[HISS] LaBaNO (space group No. 29): computed VBM–CBM gap = 2.40 eV